Simulation summary

the reaction SiBrI2* → SiBrI* + I* on Si-terminated Mo5Si3(110) was studied in rev-vdW-DF2 (remark: the saddle is mainly another motion than the bond's breaking; further bonds break past the saddle), where its Si-I separation at the saddle point for the dissociating bond equals 2.99 Å, its modulus of the imaginary harmonic frequency of the transition structure on a rigid slab equals 101 cm^-1, its q_Bader(ads) at the TS equals -0.66 e and its zero-point energy contribution to the forward activation barrier equals -0.01 eV. Within rev-vdW-DF2, SiI3OCH(CH3)2* → SiI2OCH(CH3)2* + I* on Si/Ti-terminated Ti5Si3(0001) (remark: the program warned about an electronic state; it probably has a faster way to split) is found to have a Si-I separation at the saddle point for the dissociating bond of 3.34 Å, a modulus of the imaginary harmonic frequency of the transition structure on a rigid slab of 61 cm^-1, a q_Bader(ads) at the TS of -1.16 e and a zero-point energy contribution to the forward activation barrier of -0.01 eV. SiI3OCH(CH2N(CH3)2)(CH3)(ads) → SiI2OCH(CH2N(CH3)2)(CH3)(ads) + I(ads) on NiSi(010) with Ni/Si termination (axes b < a < c) was studied in rev-vdW-DF2 (remark: it probably has a faster way to split), where its Si-I separation at the saddle point for the dissociating bond equals 2.76 Å, its modulus of the imaginary harmonic frequency of the transition structure on a rigid slab equals 40 cm^-1, its q_Bader(ads) at the TS equals -0.35 e and its zero-point energy contribution to the forward activation barrier equals -0.02 eV.